DFT results

HSE06 run on monoclinic HfO2 (P21/c), C on O's site next to Y on Hf's site, in its lowest form at each charge (remark: the supercell may bias an open shell's anisotropy; not checked against measurements) finished: change in defect formation energy at -1.5% volumetric strain under hydrostatic deformation, charge state 0 = 184 meV, change in defect formation energy at +1.5% volumetric strain under hydrostatic deformation, charge state 0 = -173 meV, change in defect formation energy at -2% biaxial strain in the (001) plane for charge state 0 = 491 meV, change in defect formation energy at +2% biaxial strain in the (001) plane for charge state 0 = -509 meV, change in defect formation energy at -1% strain under uniaxial stress along [100], charge state 0 = 111 meV, change in defect formation energy at +1% strain under uniaxial stress along [100], charge state 0 = -116 meV
HSE06 run on wurtzite gallium mononitride, Li–Fe complex (Li_Ga–Fe_Ga), most favourable atomic arrangement for each defect charge (remark: not checked against measurements) finished: change in defect formation energy at -1.5% volumetric strain under hydrostatic deformation, charge state -2, Fermi level at the VBM = 46 meV, change in defect formation energy at +1.5% volumetric strain under hydrostatic deformation, charge state -2, Fermi level at the VBM = -56 meV, ΔE_form (-2% biaxial strain, (001) plane, q = -2, EF at VBM) = -31 meV, ΔE_form (+2% biaxial strain, (001) plane, q = -2, EF at VBM) = -353 meV, strain-induced shift in formation energy for the lowest-energy defect orientation, uniaxial stress along [100], -1% strain, q = -2, EF = E_VBM = -77 meV, strain-induced shift in formation energy for the lowest-energy defect orientation, uniaxial stress along [100], +1% strain, q = -2, EF = E_VBM = -86 meV